[r2SCAN+U+rVV10] Ni7O8 [Fm-3m, #225]: E_form = -1.16 eV atom⁻¹